Calculated properties

Q: What does HSE06 hybrid DFT give for Pt in place of W at the interface of WSi2(110) on Si(001) (1.12×10¹⁴ per cm²) (remark: another sort of site lies lower; an idealized interface; the same calculation in r2SCAN failed its lab check)?
A: The impurity segregation energy (interface minus bulk WSi2) is -2.68 eV and the change in electron barrier height upon doping is -0.01 eV.

Q: What does r²SCAN with HSE06 band edges give for NbAl3 on top of AlGaAs2(001) (remark: this method failed its lab check)?
A: The E_c − E_F at the interface is 0.66 eV and the E_F − E_v at the interface is 1.08 eV.